| Formula | Symmetry | Method | Atomic volume [Å³/atom] |
|---|---|---|---|
| KBi4O6I | P6/mmm, #191 | DFT-PBE | 27.4 |